DFT results

- W-Mo compound WMo3 in #10, under biaxial strain of -0.75% in the (001) plane: PBE theoretical bandgap energy 0.00 eV